Computed values

crystal & symmetry & method & result \\
\hline
lanthanum tin antimonide La8SnSb5 & I-4 & r²SCAN+rVV10 & theoretical band-gap energy 0.00 eV \\
chromium tin selenide Cr3Sn2Se8 & C2/m & r2SCAN meta-GGA & ΔH_f -0.63 eV/atom \\